First-principles data

With r2SCAN+rVV10, we obtain for a single Co atom adsorbed on a pseudomorphic Ag bilayer on Ru(0001) (remark: this method missed its lab check on metal adatoms; a lower site may have been missed; the added element's arrangement is assumed; one such structure, met by chance) an adsorption energy from the free atom, once it has entered or rearranged the surface of -3.328 eV.
With r2SCAN+rVV10, we obtain for a single W adatom on two layers of pseudomorphic Pd on Mo(110) (remark: this method missed its lab check on metal adatoms; a lower site may have been missed; the added element's arrangement is assumed; one such structure, met by chance) an adsorption energy from the free atom, once it has entered or rearranged the surface of -7.163 eV.
Calculations on a single C adatom on clean GaAs(110) with r2SCAN+rVV10 (remark: not checked against measurements; one such structure, met by chance) yield an adsorption energy from the free atom, once it has entered or rearranged the surface of -4.590 eV.
With r2SCAN+rVV10, we obtain for a single Cu adatom on bare C54-TiSi2(001) (remark: this method missed its lab check on metal adatoms; a lower site may have been missed; probably depends on the cell's size; the thin slab distorts; the surface is metastable, as it has a lower form; one such structure, met by chance) an adsorption energy from the free atom, once it has entered or rearranged the surface of -5.060 eV.
With PBEsol, we obtain for a single Ru adatom on the Cu(100) surface alloy with 25 at.% W in the outermost layer (remark: the same calculation in r2SCAN+rVV10 missed its lab check on metal adatoms; a lower site may have been missed; probably depends on the cell's size; the added element's arrangement is assumed; one such structure, met by chance) an adsorption energy from the free atom, once it has entered or rearranged the surface of -8.394 eV.
Calculations on a single W adatom on Rh(111) with a quarter monolayer of C with PBEsol (remark: the same calculation in r2SCAN+rVV10 missed its lab check on metal adatoms; the added element's arrangement is assumed; one such structure, met by chance) yield an adsorption energy from the free atom, once it has entered or rearranged the surface of -9.724 eV.
Calculations on a single Co adatom on bare InP(110) with r2SCAN+rVV10 (remark: this method missed its lab check on metal adatoms; one such structure, met by chance) yield an adsorption energy from the free atom, once it has entered or rearranged the surface of -3.543 eV.
Calculations on Fe adatom at a close-packed V(110) step with PBEsol (remark: the same calculation in r2SCAN+rVV10 missed its lab check on metal adatoms; functionals disagree on its spin; one such structure, met by chance) yield an adsorption energy from the free atom, once it has entered or rearranged the surface of -6.090 eV.